monoclinic HfO₂ (No. 14), Nb_Hf-Si_Hf pair, charge -1, spin 1, about C1 symmetry, nucleus: Hf with 7 O at 2.04 to 2.27 Å, 3.3 Å from the atom with the most spin
functional: PBEsol on HSE06 geometries
atomic spin population (Voronoi partitioning): 0.007 electrons